gaseous OsOF, name: fluorooxoosmium by ωB97M-V//ωB97X-D3(BJ) -> Os 6s share of the extra electron's orbital in the relaxed anion 64 %, Os 5d share of the extra electron's orbital in the relaxed anion 30 %, O 2p share of the extra electron's orbital in the relaxed anion 6 %, root-mean-square radius of the extra electron's orbital in the relaxed anion 1.7 Å
monoclinic (P21/c) HfO2 with Gd on 12.5% of the cation sites, Ce on 6.25% of the cation sites and compensating vacancies on 3.12% of the O sites, stress-free, one quasi-random Hf26Gd4Ce2O62 cell by DFT (LDA) (remark: not checked against measurements) -> shortest edge of the pseudocubic cell 5.148 Å, middle edge of the pseudocubic cell 5.165 Å, longest edge of the pseudocubic cell 5.304 Å